PBEsol gives tetragonal HfH₂ a DOS within ~0.4 eV of EF of 0.188 states/eV per atom. SCAN gives tetragonal HfWSn₂Si₄O₁₆ [P-4m2, no. 115] (remark: doubtful: it includes the strain energy of another functional's geometry) an E_mix (ref. HfSnSi₂O₈ and WSnSi₂O₈, both I-4m2) of 2.751 meV per atom. BLYP predicts that aktashite (Cu₆Hg₃As₄S₁₂) (remark: doubtful: it includes the strain energy of another functional's geometry) has a formation energy of -0.23 eV per atom. r2SCAN+D3(BJ)-ATM gives a B atom occupying a Ge lattice site (B_Ge) in tetragonal Th₂SiGeO₈ [I-4m2, no. 119] (1 out of 4) a total spin magnetic moment of the cell of 1 Bohr magnetons and a maximum site-projected spin moment of 0.172 Bohr magnetons. PET-MAD-S 1.6 (machine-learned potential) gives monoclinic PbCdHgZn₃Se₆ [Cm, no. 8] a formation energy of -0.65 eV per atom. PBE gives the tetragonal intermetallic CoGa₃(1 0 0) surface [P4₂/mnm, no. 136] (15.7-Å-thick slab) a surface energy of 1.46 J/m2. revTPSS gives monoclinic ordered Si₁.₅Ge₁.₅N₄ [C2, no. 5] (remark: doubtful) a hole effective mass mh* harmonically averaged over directions of 1.392 m₀. PBE gives the orthorhombic ordered Zr₀.₅Ti₀.₅N(1 0 0) surface [Pmmn, no. 59] (9.3-Å-thick slab) an average distance from each atom to its closest neighbor of 2.090 angstrom, a height difference between the highest and lowest nuclei in the film of 7.833 angstrom and a minimum interatomic distance of 1.980 angstrom.